Simulation summary

Q: What does LAK give for PtNiSi₄ (R-3m, rhombohedral) (on the lattice of CoNiSi4)?
A: The D(E) averaged from about 0.2 eV below to about 0.2 eV above EF is 0.262 states/eV per atom.